HSE06+D3(BJ) predicts that 2H-TaSe2 (space group P63/mmc) (+1.6% uniaxial strain along [1-100]) has a density of states within about 0.2 eV of the Fermi level of 0.639 states/eV per atom, an energy relative to the unstrained cell of 2.552 meV/atom and a uniaxial stress, positive in tension of 2.554 GPa.

TASK predicts that Au4Al3 (space group I4/mmm) (shear strain of +5.4% between the [110] and [001] directions) has a density of states within about 0.2 eV of the Fermi level of 0.131 states/eV per atom.

DFT-PBEsol gives W5Pt (space group Cmmm) a density of states within about 0.2 eV of the Fermi level of 0.878 states/eV per atom, a shear modulus (Hill average) of 85.30 GPa, a Young's modulus (Hill average) of 234.8 GPa, a Poisson's ratio (Hill average) of 0.376, a longitudinal speed of sound in a polycrystal of 4.663 km/s and a transverse speed of sound in a polycrystal of 2.078 km/s.

BLYP predicts that CaInMnF6 (space group P312) has a density of states within about 0.2 eV of the Fermi level of 0.431 states/eV per atom, a spin polarisation near the Fermi level of 100 % and a largest spin moment on one atom of 3.727 μB.

HISS predicts that MoRhCu2 (space group P4/mmm) (remark: doubtful: it relaxed to a cell whose proportions differ from the given one's by over 8%) has a density of states within about 0.2 eV of the Fermi level of 0.497 states/eV per atom and a mean Fermi velocity of 5.162 10⁵ m/s.

DFT-PBEsol gives LaNi3Cu2 (space group P6/mmm) (-2.4% biaxial strain parallel to (0001)) a density of states within about 0.2 eV of the Fermi level of 0.580 states/eV per atom, an energy relative to the unstrained cell of 14.73 meV/atom and a mean in-plane stress, positive in tension of -7.182 GPa.

DFT-r2SCAN predicts that Mg2In3 (space group R-3m) (remark: doubtful) has a density of states within about 0.2 eV of the Fermi level of 0.340 states/eV per atom.

LAK gives CdSnS2 (space group P4/mmm) (lattice fixed to that of CdPbS2) a density of states within about 0.2 eV of the Fermi level of 0.132 states/eV per atom.